Simulation summary

initially unpassivated, dimerized silicon (100) in the buckled p(2×2) structure, after adsorbing 5.1 iodine atoms per nm², removal of one surface atom as SiI(g), 1.18 nm² slab cell by rev-vdW-DF2//r²SCAN+rVV10 (remark: not checked against measurements; an upper bound) -> removal energy of the most easily removed site found, with surface species providing any ligands 5.21 eV
Ge(100)-(2×1) with each dimer capped by two H, one per atom, plus 18.8 adsorbed O per nm², removal of one surface atom as GeO(g), 1.28 nm² slab cell by rev-vdW-DF2//r²SCAN+rVV10 (remark: not checked against measurements; a rebuilt layer, which a real surface needn't reach; an upper bound) -> removal energy of the most easily removed site found, with surface species providing any ligands 3.39 eV